Simulation summary

| formula | space group | method | net magnetic moment μ [μB/atom] |
|---|---|---|---|
| Ag8Cd3Zn12Ga8SnS32 | P1 | r2SCANh | 0.00 |
| rhombohedral Sc₁₆O₁₅ | R-3m, rhombohedral | r2SCAN+rVV10 | 0.00 |